{"formula": "surface step Al(CH3)2* + TiF4* → Al(CH3)2F* + TiF3* on the aluminum-terminated (110) face of Al3Ti", "xc": "harmonic transition-state theory on r2SCAN+rVV10//rev-vdW-DF2", "remark": "the same calculation in rev-vdW-DF2 missed its lab check on barriers; may include the slab's own magnetism; the saddle has no imaginary mode on a rigid slab", "log10 kb (s⁻¹ per site, unit coverages) at 300 °C": 9.4}
{"formula": "*SiF2N(CH3)2 → *SiFN(CH3)2 + *F on t-WSi2(112) (tetragonal phase, Si-terminated)", "xc": "harmonic transition-state theory on optB88-vdW//rev-vdW-DF2", "remark": "the same calculation in rev-vdW-DF2 missed its lab check on barriers; a lower minimum than the products' lies just after the saddle", "log10 kb (s⁻¹ per site, unit coverages) at 300 °C": 9.4}
{"formula": "elementary step Ru(cyclo[CH2CHCHCHCHCH])(CO)3(ads) → Ru(CO)3(ads) + cyclo[CH2CHCHCHCHCH](ads) on the Ru(10-11) surface", "xc": "harmonic transition-state theory on r2SCAN+rVV10//rev-vdW-DF2", "remark": "the same calculation in rev-vdW-DF2 missed its lab check on barriers; a ligand is bound by another atom than usual; the barrier may be too low, as DFT didn't follow the whole path", "log10 kb (s⁻¹ per site, unit coverages) at 300 °C": 5.7}
{"formula": "Al(CH3)2Cl2* dissociation into Al(CH3)Cl2* and CH3* on the Al/Co-terminated CoAl(110) surface", "xc": "harmonic transition-state theory on rev-vdW-DF2", "remark": "this method missed its lab check on barriers; the barrier may be too low, as DFT didn't follow the whole path; no saddle, as the path falls straight to the products", "log10 kb (s⁻¹ per site, unit coverages) at 300 °C": 9.5}
{"formula": "the reaction AlH(CH3)2Cl* → AlH(CH3)Cl* + CH3* on Al-terminated θ-CuAl2(001)", "xc": "harmonic transition-state theory on RPBE//rev-vdW-DF2", "log10 kb (s⁻¹ per site, unit coverages) at 300 °C": 5.2}
{"formula": "reaction AlH(acac)* → Al(acac)* + H* on Ni(111)", "case": "acac: acetylacetonate", "xc": "harmonic transition-state theory on rev-vdW-DF2", "remark": "this method missed its lab check on barriers", "log10 kb (s⁻¹ per site, unit coverages) at 300 °C": 11.5}
{"formula": "the reaction Si2H6* → SiH3SiH2* + H* on Mo(110) precovered with 2.9 (CH3)3CN per nm²", "case": "1.75 nm² cell", "xc": "harmonic transition-state theory on r2SCAN+rVV10//rev-vdW-DF2", "remark": "the same calculation in rev-vdW-DF2 missed its lab check on clean surfaces' barriers; an adsorbed state may be short-lived; the saddle is mainly another motion than the bond's breaking", "log10 kb (s⁻¹ per site, unit coverages) at 300 °C": -16.4}
{"formula": "surface decomposition of SiI3N(CH3)2* to SiI2N(CH3)2* + I* on the Si termination of TiSi2(111) in the C54 phase", "xc": "harmonic transition-state theory on RPBE//rev-vdW-DF2", "log10 kb (s⁻¹ per site, unit coverages) at 300 °C": 0.0, "log10 of the probability of reaction per surface impingement from the gas at 300 °C": -14.5}
{"formula": "surface reaction Ni(CH3C(O)CHC(CH2)O)(acac)(ads) → Ni(acac)(ads) + CH3C(O)CHC(CH2)O(ads) on the Ni/Si termination of NiSi(111)", "case": "acac: acetylacetonate", "xc": "harmonic transition-state theory on RPBE//rev-vdW-DF2", "remark": "the surface itself rearranges; close to its periodic image, so may depend on the cell's size; the barrier may be too low, as DFT didn't follow the whole path", "log10 kb (s⁻¹ per site, unit coverages) at 300 °C": 1.7}
{"formula": "elementary step Rh(cyclo[CCHCHCHCH])(C2H4)2(ads) → Rh(C2H4)2(ads) + cyclo[CCHCHCHCH](ads) on the Rh(211) surface", "xc": "harmonic transition-state theory on rev-vdW-DF2", "remark": "this method missed its lab check on barriers; a pose with a barely broken bond is lower; no saddle, and the path may rise further", "log10 kb (s⁻¹ per site, unit coverages) at 300 °C": 4.8}
{"formula": "the reaction NH3* + Cl* → NH2* + HCl* on Al-terminated RuAl(100)", "xc": "harmonic transition-state theory on rev-vdW-DF2", "remark": "this method missed its lab check on barriers", "log10 kb (s⁻¹ per site, unit coverages) at 300 °C": 10.8}
{"formula": "AlI3 + NiCl2 → AlClI3 + NiCl reaction with all species adsorbed on Al/Ni-terminated NiAl(110)", "xc": "harmonic transition-state theory on optB88-vdW//rev-vdW-DF2", "remark": "the same calculation in rev-vdW-DF2 missed its lab check on barriers; an adsorbate has partly split; close to its periodic image, so may depend on the cell's size; only an estimate, as no saddle converged; further bonds break past the saddle", "log10 kb (s⁻¹ per site, unit coverages) at 300 °C": 6.7}
{"formula": "transfer of N(CH3)2 from adsorbed Mo(N(CH3)2)(NH) to the Mo/N-terminated β-Mo2N(001) surface to leave adsorbed Mo(NH)", "xc": "harmonic transition-state theory on r2SCAN+rVV10//rev-vdW-DF2", "remark": "the same calculation in rev-vdW-DF2 missed its lab check on barriers; the program warned about an electronic state", "log10 kb (s⁻¹ per site, unit coverages) at 300 °C": 8.9}
{"formula": "surface step Al(C2H5)2* + TaBr5* → Al(C2H5)2Br* + TaBr4* on the aluminum-terminated (110) face of Al3Ta", "xc": "harmonic transition-state theory on RPBE//rev-vdW-DF2", "log10 kb (s⁻¹ per site, unit coverages) at 300 °C": -1.6}
{"formula": "surface dissociation step CNH* + * → CN* + H* on Al/Sc-terminated Al3Sc(111)", "xc": "harmonic transition-state theory on r2SCAN+rVV10//rev-vdW-DF2", "remark": "the same calculation in rev-vdW-DF2 missed its lab check on barriers; the surface itself rearranges", "log10 kb (s⁻¹ per site, unit coverages) at 300 °C": -0.1}
{"formula": "elementary step BH2N(C(CH3)(NCH3))(CH3)* → BH2* + Me-amd* on the (111) surface of iridium", "case": "Me-amd: N,N'-dimethylacetamidinate", "xc": "harmonic transition-state theory on RPBE//rev-vdW-DF2", "remark": "only an estimate, as no saddle converged; further bonds break past the saddle", "log10 kb (s⁻¹ per site, unit coverages) at 300 °C": 6.6, "log10 of the probability of reaction per surface impingement from the gas at 300 °C": -4.7}